Task: estimate the r2SCAN result for RhO(SO4) (C2/c).
Answer: average QTAIM charge of Rh 1.76 e, average QTAIM charge of S 4.08 e and average QTAIM charge of O -1.17 e

Task: estimate the r2SCAN result for the calcium titanium oxide CaTiO3 (Imma).
Answer: average QTAIM charge of Ca 1.61 e, average QTAIM charge of Ti 2.34 e and average QTAIM charge of O -1.32 e

Q: What does r2SCAN+rVV10 give for C8H16CuF6N4O4V (P2/c)?
A: The average QTAIM charge of N is -1.31 e, the average QTAIM charge of H is 0.39 e, the average QTAIM charge of Cu is 1.19 e, the average QTAIM charge of V is 2.42 e, the average QTAIM charge of C is 0.57 e and the average QTAIM charge of O is -1.24 e.

Task: estimate the r2SCAN+U result for the potassium plutonium oxide KPuO2 (R-3m).
Answer: average QTAIM charge of K 0.80 e, average QTAIM charge of Pu 2.00 e and average QTAIM charge of O -1.40 e

Task: estimate the r2SCAN+U result for CuRu3O12 (R3c).
Answer: average QTAIM charge of Cu 1.14 e, average QTAIM charge of Ru 2.36 e and average QTAIM charge of O -0.68 e

Q: What does r2SCAN+U give for the lithium iron oxide LiFe5O8 (P4332)?
A: The average QTAIM charge of Li is 0.90 e, the average QTAIM charge of Fe is 1.88 e and the average QTAIM charge of O is -1.29 e.

Q: What does r2SCAN give for GdYO2 (P63/mmc)?
A: The average QTAIM charge of Gd is 0.77 e, the average QTAIM charge of Y is 2.20 e and the average QTAIM charge of O is -1.48 e.

Task: estimate the r2SCAN+U result for CaLa2VO6 (P21/c).
Answer: average QTAIM charge of Ca 1.53 e, average QTAIM charge of La 2.13 e, average QTAIM charge of V 2.22 e and average QTAIM charge of O -1.34 e

Task: estimate the r2SCAN result for the strontium titanium iridium oxide Sr2TiIrO6 (C2/m).
Answer: average QTAIM charge of Sr 1.64 e, average QTAIM charge of Ti 2.29 e, average QTAIM charge of Ir 1.81 e and average QTAIM charge of O -1.23 e

Q: What does r2SCAN give for the Ba-Sr-Ca-Pt compound BaSr2CaPt (P4/mmm)?
A: The average QTAIM charge of Ba is 0.95 e, the average QTAIM charge of Sr is 1.09 e, the average QTAIM charge of Ca is -0.99 e and the average QTAIM charge of Pt is -2.15 e.

Q: What does r2SCAN+U give for Ag2Co2GeO6 (C2/m)?
A: The average QTAIM charge of Ag is 0.68 e, the average QTAIM charge of Co is 1.48 e, the average QTAIM charge of Ge is 2.47 e and the average QTAIM charge of O is -1.13 e.

Q: What does r2SCAN give for the strontium rhodium antimonide SrRh3Sb2 (C2/m)?
A: The average QTAIM charge of Sr is 1.38 e, the average QTAIM charge of Rh is -0.54 e and the average QTAIM charge of Sb is 0.12 e.

Q: What does r2SCAN give for the ytterbium ruthenium boride YbRu3B2 (P6/mmm)?
A: The average QTAIM charge of Yb is 1.45 e, the average QTAIM charge of Ru is -0.29 e and the average QTAIM charge of B is -0.29 e.

Q: What does r2SCAN+U give for MgVP4O12 (C2/c)?
A: The average QTAIM charge of Mg is 1.80 e, the average QTAIM charge of V is 1.61 e, the average QTAIM charge of P is 3.89 e and the average QTAIM charge of O is -1.58 e.

Task: estimate the r2SCAN result for orthorhombic CsReO4.
Answer: average QTAIM charge of Cs 0.93 e, average QTAIM charge of Re 2.91 e and average QTAIM charge of O -0.96 e

Q: What does r2SCAN+rVV10 give for the copper iodide CuI3 (P-1)?
A: The average QTAIM charge of Cu is 0.53 e and the average QTAIM charge of I is -0.18 e.